First-principles data

r2SCAN+rVV10 predicts that SiCl4 on the 2×1 reconstructed Si(100) surface terminated by one Cl per dimer atom (intact molecule, surface coverage 0.85 nm^-2) has a shortest nonbonded Cl···Cl distance between adsorbate and surface of 3.54 angstrom and a largest change in Si-Cl bond length on adsorption of 0.003 angstrom.